Calculated properties

Formula; Space group; Case; Functional; Remark; Result
rutile F₂Mg; P4₂/mnm; As_F defect; G0W0 from r2SCAN + r2SCAN relaxation energies; "the host's gap may be too narrow; not converged with the cell's size; not checked against measurements"; (-1/-2) thermodynamic transition level above the valence band edge 9.78 eV
AsIn₄P₃; P4̄3m; Bᵢ defect, an ordered alloy; DD-RSH-CAM; "a charge may not be stable; a lower state may be missing; this method missed its lab check"; "(+3/+1) thermodynamic transition level above the valence band edge 0.30 eV; (+3/+1) thermodynamic transition level below the conduction band edge 0.88 eV"
beta-Ga₂O₃; C2/m; V_O defect, on the O site with 3 Ga neighbours at a mean 1.91 Å, net spin 1 μB at charge +1 and 0 μB at charge 0, in a metastable form at charge 0; HSE; one charge is never the lowest (negative U); "(+1/0) thermodynamic transition level above the valence band edge 2.77 eV; (+1/0) thermodynamic transition level below the conduction band edge 1.44 eV"
iron adatom on a free-standing trigonal-prismatic (2H) WSe₂ monolayer; -; -; rev-vdW-DF2; such values missed their lab check; "(+1/0) thermodynamic transition level above the valence band edge 0.36 eV; (+1/0) thermodynamic transition level below the conduction band edge 1.24 eV; (+1/0) charge transition level relative to the vacuum level -4.95 eV; (0/-1) thermodynamic transition level above the valence band edge 1.80 eV; (0/-1) thermodynamic transition level below the conduction band edge -0.20 eV; (0/-1) charge transition level relative to the vacuum level -3.51 eV"
InSb; -; Nᵢ defect; DD-RSH-CAM; "an unsure finite-size correction; a lower state may be missing; spin-orbit coupling matters here, and is left out; this method missed its lab check"; "(+1/0) thermodynamic transition level above the valence band edge 0.17 eV; (+1/0) thermodynamic transition level below the conduction band edge 0.27 eV"
polar orthorhombic HfO₂; Pca2₁; Si_O defect, on the 4a site with 3 Hf + 1 O neighbours at a mean 2.21 Å; G0W0 from r2SCAN + r2SCAN relaxation energies; "an unsure finite-size correction; the host's gap may be too narrow; not converged with the cell's size; not checked against measurements"; (+6/+2) thermodynamic transition level above the valence band edge 3.54 eV
LiNbO3-type LiO₃Ta; -; Al_Ta defect; r2SCAN with HSE06 band edges; "a charge may not be stable; the host's gap is unsure; the carriers probably lie mostly on the host's atoms"; "(+3/+2) thermodynamic transition level above the valence band edge 0.97 eV; (+3/+2) thermodynamic transition level below the conduction band edge 4.46 eV; (+2/+1) thermodynamic transition level above the valence band edge 1.12 eV; (+2/+1) thermodynamic transition level below the conduction band edge 4.31 eV"
Al₃N₄Y; Cm; La_Y defect, an ordered alloy; DD-RSH-CAM; "less sure for a partly filled d or f shell; a charge may not be stable; the carriers may be the host's own"; "(+2/+1) thermodynamic transition level above the valence band edge 0.02 eV; (+2/+1) thermodynamic transition level below the conduction band edge 4.25 eV"
Se replacing one W atom in an isolated Janus WSSe monolayer of 2H type; -; -; dielectric-dependent range-separated hybrid r2SCAN; "an unsure charge correction; such values missed their lab check"; "(-1/-2) thermodynamic transition level above the valence band edge 2.85 eV; (-1/-2) thermodynamic transition level below the conduction band edge -0.08 eV; (-1/-2) charge transition level relative to the vacuum level -3.27 eV"
GaN; -; Si_Ga-Cd_Ga, net spin 1 μB at charge +1 and 0 μB at charge 0; r²SCAN; "one charge would lose its carrier to a band; depends on the cell's size; this method missed its lab check"; "(+1/0) thermodynamic transition level above the valence band edge -0.12 eV; (+1/0) thermodynamic transition level below the conduction band edge 2.48 eV"
α-Si3N4; P31c; Cr on Si's site, on the 6c site with 4 N neighbours at a mean 1.74 Å; DD-RSH-CAM; "less sure for a partly filled d or f shell; this method missed its lab check"; "(+1/0) thermodynamic transition level above the valence band edge 0.55 eV; (+1/0) thermodynamic transition level below the conduction band edge 6.70 eV; (0/-1) thermodynamic transition level above the valence band edge 2.96 eV; (0/-1) thermodynamic transition level below the conduction band edge 4.29 eV"
thallium interstitial in hydrogenated SiCN glass, 39 at.% hydrogen; -; mean over cells' lowest sites; HSE06 on r2SCAN geometries; "not checked against measurements; the glass is a bond-switching model; this method may prefer other sites; a charge between them is left out, as it didn't stay on the guest"; (+3/+1) thermodynamic transition level above the valence band edge 0.10 eV
4H-CSi; -; Hg_Si defect, on the hexagonal site of Si, net spin 3 μB at charge +1 and 2 μB at charge 0; r²SCAN; this method missed its lab check; "(+1/0) thermodynamic transition level above the valence band edge 0.27 eV; (+1/0) thermodynamic transition level below the conduction band edge 2.33 eV"
Co on W's site beside an adatom of H in free-standing monolayer 2H-WS2; -; -; r2SCAN+rVV10 + spin-orbit coupling; such values missed their lab check; "(-1/-2) thermodynamic transition level above the valence band edge 2.16 eV; (-1/-2) thermodynamic transition level below the conduction band edge -0.44 eV; (-1/-2) charge transition level relative to the vacuum level -3.57 eV"
missing Mo atom in an unsupported single layer of 2H-MoS₂ under an in-plane biaxial tensile strain of 2%; -; -; HSE; "a charge is only barely stable; such values missed their lab check"; "(+1/0) thermodynamic transition level above the valence band edge 0.07 eV; (+1/0) thermodynamic transition level below the conduction band edge 1.68 eV; (+1/0) charge transition level relative to the vacuum level -6.21 eV"
N_O defect in a-Ga-Zn-O (Ga/Zn = 2/1); -; at an O site originally bonded to Ga at 1.86 Å, Ga at 1.92 Å, Ga at 2.02 Å; HSE; "a learned potential made the glass; not checked against measurements, and a related check on crystals missed; one site in one model; includes a lasting rearrangement of the glass"; (+1/-1) thermodynamic transition level above the valence band edge 1.23 eV
Al substitutional at the Hf site of freestanding single-layer 1T-HfS₂; -; -; r2SCAN+rVV10 + spin-orbit coupling; "depends on the cell's size; a carrier spreads over the cell; one charge is never the lowest in HSE06 (negative U); such values missed their lab check"; "(+1/0) thermodynamic transition level above the valence band edge -0.33 eV; (+1/0) thermodynamic transition level below the conduction band edge 1.90 eV; (+1/0) charge transition level relative to the vacuum level -6.97 eV; (0/-1) thermodynamic transition level above the valence band edge 0.22 eV; (0/-1) thermodynamic transition level below the conduction band edge 1.35 eV; (0/-1) charge transition level relative to the vacuum level -6.42 eV"
α-Al₂O₃; -; Taᵢ defect; DD-RSH-CAM; "a lower state may be missing; spin-orbit coupling matters here, and is left out; less sure for a partly filled d or f shell; the host's gap may be too wide; this method missed its lab check"; "(+3/+1) thermodynamic transition level above the valence band edge 6.59 eV; (+3/+1) thermodynamic transition level below the conduction band edge 3.39 eV; (+1/-2) thermodynamic transition level above the valence band edge 8.44 eV; (+1/-2) thermodynamic transition level below the conduction band edge 1.54 eV; (-2/-3) thermodynamic transition level above the valence band edge 8.93 eV; (-2/-3) thermodynamic transition level below the conduction band edge 1.05 eV"
polar orthorhombic O₂Zr; -; B_O defect, on the 4a site with 4 Zr + 3 O neighbours at a mean 2.35 Å; r2SCAN with HSE06 band edges; the host's gap may be too narrow; "(+3/+1) thermodynamic transition level above the valence band edge 3.79 eV; (+3/+1) thermodynamic transition level below the conduction band edge 1.71 eV"
aluminum adatom on a free-standing trigonal-prismatic (2H) MoTe₂ monolayer; -; -; r2SCAN+rVV10 + spin-orbit coupling; such values missed their lab check; "(+1/0) thermodynamic transition level above the valence band edge 0.69 eV; (+1/0) thermodynamic transition level below the conduction band edge 0.35 eV; (+1/0) charge transition level relative to the vacuum level -4.25 eV; (0/-1) thermodynamic transition level above the valence band edge 1.23 eV; (0/-1) thermodynamic transition level below the conduction band edge -0.19 eV; (0/-1) charge transition level relative to the vacuum level -3.72 eV"
Al₂MgO₄ spinel; -; Be_Al defect; HSE; "a lower state may be missing; the host's gap may be too narrow; not checked against measurements"; "(+1/0) thermodynamic transition level above the valence band edge 0.99 eV; (+1/0) thermodynamic transition level below the conduction band edge 6.19 eV; (0/-1) thermodynamic transition level above the valence band edge 1.42 eV; (0/-1) thermodynamic transition level below the conduction band edge 5.77 eV"
alpha-quartz O₂Si; P3₂21; Pb_Si defect; DD-RSH-CAM; "spin-orbit coupling matters here, and is left out; a charge may not be stable; the carriers may be the host's own; the host's gap may be too wide"; "(+2/+1) thermodynamic transition level above the valence band edge 0.20 eV; (+2/+1) thermodynamic transition level below the conduction band edge 10.73 eV"
HfO₄Si; I4₁/amd; Alᵢ defect; HSE; "a lower state may be missing; the guest may have taken a host atom's site; the carriers may be the host's own; a charge may not be stable; the host's gap may be too narrow; this method missed its lab check"; "(-1/-3) thermodynamic transition level above the valence band edge 6.60 eV; (-1/-3) thermodynamic transition level below the conduction band edge 0.61 eV"
one Co atom incorporated in the a-SiC:H network with 42% H; -; mean over cells' lowest sites; r²SCAN; "not checked against measurements; the glass is a bond-switching model; charge or spin leaves the guest in some cells; inside a band"; (+2/+1) thermodynamic transition level above the valence band edge -0.33 eV
ScAl7N8; Cm; Ti on Sc's site, an ordered alloy; G0W0 from r2SCAN + r2SCAN relaxation energies; "less sure for a partly filled d or f shell; the host's gap may be too narrow; not converged with the cell's size; not checked against measurements"; (+1/0) thermodynamic transition level above the valence band edge 4.28 eV
Bi-for-Se substitution in a freestanding 2H-phase MoSe₂ monolayer; -; -; HSE; "a charge is only barely stable; such values missed their lab check"; "(+1/0) thermodynamic transition level above the valence band edge 0.04 eV; (+1/0) thermodynamic transition level below the conduction band edge 1.94 eV; (+1/0) charge transition level relative to the vacuum level -5.68 eV"
HfO₄Zr; P1̄; Si_Zr defect, an ordered alloy; DD-RSH-CAM; "the carriers may be the host's own; a charge may not be stable"; "(+4/+2) thermodynamic transition level above the valence band edge 1.26 eV; (+4/+2) thermodynamic transition level below the conduction band edge 5.26 eV; (+2/0) thermodynamic transition level above the valence band edge 2.00 eV; (+2/0) thermodynamic transition level below the conduction band edge 4.52 eV"
OZn; -; Rh_Zn defect; HSE; "less sure for a partly filled d or f shell; a charge may not be stable; the host's gap may be too narrow"; "(+2/+1) thermodynamic transition level above the valence band edge 1.01 eV; (+2/+1) thermodynamic transition level below the conduction band edge 1.53 eV; (+1/0) thermodynamic transition level above the valence band edge 1.20 eV; (+1/0) thermodynamic transition level below the conduction band edge 1.35 eV"
α-GeSe; Pnma; F on Se's site; HSE; this method missed its lab check; "(+1/-1) thermodynamic transition level above the valence band edge 0.90 eV; (+1/-1) thermodynamic transition level below the conduction band edge 0.46 eV"
Al₇BN₈; Cm; Clᵢ defect, an ordered alloy; G0W0 from r2SCAN + r2SCAN relaxation energies; "a lower state may be missing; the host's gap may be too narrow; the guest may have taken a host atom's site; not converged with the cell's size; not checked against measurements"; (+2/+1) thermodynamic transition level above the valence band edge 1.34 eV
AlN; -; Hᵢ defect; r2SCAN with HSE06 band edges; the host's gap may be too narrow; "(+1/-1) thermodynamic transition level above the valence band edge 3.25 eV; (+1/-1) thermodynamic transition level below the conduction band edge 2.35 eV"
Na on In's site in free-standing monolayer InSe; -; -; dielectric-dependent range-separated hybrid r2SCAN; "the same atoms are lower as another defect; such values missed their lab check"; "(0/-1) thermodynamic transition level above the valence band edge 1.84 eV; (0/-1) thermodynamic transition level below the conduction band edge 1.34 eV; (0/-1) charge transition level relative to the vacuum level -5.11 eV; (+2/0) thermodynamic transition level above the valence band edge 0.43 eV; (+2/0) thermodynamic transition level below the conduction band edge 2.75 eV; (+2/0) charge transition level relative to the vacuum level -6.51 eV"